Calculated properties

WC predicts that the neutral point defect As_Se (site 3 of 3) in As3 Ni4 Se5 (space group R3) (24 atoms/cell) has a density of states within about 0.4 eV of the Fermi energy of 0.503 states/eV per atom. DFT (LDA) predicts that the point defect Hg_Ga (site 1 of 3) in Ga5 In2 P7 (space group Imm2) (doped with 10% mercury) (remark: doubtful) has a net spin magnetic moment per cell of 0.032 μB and a max. atomic spin moment ms of 0.005 μB. DFT (LDA) predicts that the (11-20) surface of C1 Nb1 V1 (space group P3m1) (7.6 Å thin film) has a density of states within about 0.2 eV of the Fermi energy of 0.789 states/eV per atom. SevenNet-0 (machine-learned potential) gives the point defect Ge_Sn in rutile SnO2 (1 of 8 replaced) a substitution energy E_sub of 0.45 eV. PBE+D3(BJ) gives O10 Sr1 (space group P4/mcc) a formation energy of -0.46 eV/atom. SevenNet-l3i5 (machine-learned potential) gives Ge1 O8 Si2 Sn1 (space group P1) a speed of sound (shear waves, polycrystal) of 2.285 km s⁻¹ and an elastic-constant Debye temperature TD of 276.2 K. DFT-PBE gives C2 Mo1 Si1 (space group P63mc) (remark: doubtful: it includes the strain energy of another functional's geometry) a formation energy of 0.27 eV/atom. DFT-PBEsol gives the (110) surface of O5 Ta2 (space group Cmmm) (11.1 Å thin film) a surface energy σ of 0.70 J m⁻².